Computed values

When rhombohedral Pb₂SrP₂ in R-3m, No. 166 is calculated with r²SCAN+rVV10, the nearest-neighbour bond length d(Pb–P) is 2.78 Å and the nearest-neighbour bond length d(Sr–P) is 3.07 Å.

We ran r²SCAN+rVV10 on monoclinic ReNb₃Se₈ in Cm, No. 8 and found that its nearest-neighbour bond length d(Re–Se) is 2.51 Å and its nearest-neighbour bond length d(Nb–Se) is 2.55 Å.

When NbPd9Cu2 in P4/mmm is calculated with r2SCAN, the nearest-neighbour bond length d(Pd–Cu) is 2.68 Å, the shortest Pd–Pd distance is 2.73 Å and the nearest-neighbour bond length d(Nb–Pd) is 2.74 Å.

When monoclinic RhPtSe₄ in P2/m, No. 10 is calculated with r²SCAN+rVV10, the nearest-neighbour bond length d(Rh–Se) is 2.47 Å and the nearest-neighbour bond length d(Pt–Se) is 2.51 Å.

We ran r²SCAN+rVV10 on tetragonal VBaP in P4/nmm, No. 129 and found that its nearest-neighbour bond length d(V–P) is 2.44 Å and its nearest-neighbour bond length d(Ba–P) is 3.21 Å.

When tetragonal Ru₄MnTa₅ in P4/mmm, No. 123 is calculated with r2SCAN, the nearest-neighbour bond length d(Ta–Mn) is 2.64 Å and the nearest-neighbour bond length d(Ta–Ru) is 2.68 Å.

When rhombohedral ordered CaBr₀.₅Cl₁.₅ in R-3m, No. 166 is calculated with r²SCAN+rVV10, the nearest-neighbour bond length d(Ca–Cl) is 2.74 Å and the nearest-neighbour bond length d(Ca–Br) is 2.88 Å.

When Bi2O2Te in I4/mmm is calculated with r2SCAN, the nearest-neighbour bond length d(Bi–O) is 2.34 Å and the nearest-neighbour bond length d(Bi–Te) is 3.44 Å.